orthorhombic SrNiZrS₃ (#63) by DFT (r2SCAN) → bulk modulus 80 GPa